DFT results

When Au₂Nb₂TaHf₃ (space group I4mm, No. 107) is calculated with DFT-LDA (remark: doubtful: it includes the strain energy of another functional's geometry), the mixing enthalpy with respect to P4/mmm Ta₂NbAu and P4/mmm Hf₂NbAu is -4.668 meV per atom.

When BaPdTe2O6 (space group C2/c) is calculated with HSE06 hybrid DFT, the calculated min. direct gap is 3.509 eV.

We ran HSE06 hybrid DFT on BiTeO (space group I4/mmm) (remark: doubtful) and found that its calculated min. direct gap is 0.921 eV.

We ran DFT (PBEsol) on ZrRuFePb (space group F-43m) (on the lattice of ZrRuFeSn) and found that its density of electronic states g(E) within roughly 0.2 eV on either side of the Fermi level is 0.237 states/eV per atom, its avg. Fermi velocity vF is 2.272 10⁵ m/s and its largest single-site spin moment (m_max) is 0.000 μ_B.

We ran HSE06 hybrid DFT on WNa₃O₃F₃ (space group R3, No. 146) (-1.2% uniaxial deformation along [0001]) and found that its calculated band gap Eg is 6.19 eV.

When Mn₂ScSi₂ (space group I4/mmm, No. 139) is calculated with TM, the total magnetic moment per atom is 0.73 Bohr magnetons per atom.

We ran r²SCAN+rVV10 on GaAgPd₂ (space group P4/mmm, No. 123) and found that its density of electronic states g(E) within roughly 0.2 eV on either side of the Fermi level is 0.284 states/eV per atom, its avg. Fermi velocity vF is 8.906 10⁵ m/s, its Drude plasma energy ħω_p averaged over directions is 6.761 eV, its basal-plane Drude plasma energy ħω_p is 6.217 eV, its Drude plasma frequency for light polarized along c is 7.733 eV and its ρ × λ (directional average) is 11.14 10⁻¹⁶ Ω m².

We ran rigid-ion Morse (force field) on Zn₃MnO₄ (space group P4̄3m, No. 215) and found that its polycrystalline transverse sound velocity is 2.415 km/s and its Debye temperature from elastic constants is 353.5 K.

When ordered Cd₀.₇₅Mg₀.₂₅Se (space group I4̄2m, No. 121) is calculated with HSE06 hybrid DFT, the average volume per atom is 28.3 Å³/atom.

When SrCuYS3 (space group Cmcm) is calculated with HSE06 hybrid DFT, the formation energy per atom is -1.91 eV/atom.

When YAg₂Sr (space group Fm3̄m, No. 225) is calculated with HSE06 hybrid DFT, the lowest q = 0 optical phonon frequency ν_opt (minus sign if imaginary) is 58.12 cm-1.

When CuHg2GaSe2S2 (space group P1) is calculated with PET-OMAD-S (machine-learned potential), the bulk modulus is 63 GPa.